With B2GP-PLYP-D3(BJ)//ωB97X-D3(BJ), we obtain for dissociative ionization of gaseous Mg(O2CH)2 by electron impact to give Mg(O2CH), rearranged O2CH⁺ and 2 outgoing electrons (remark: not checked against measurements) a 0 K thermochemical threshold energy of 13.11 eV.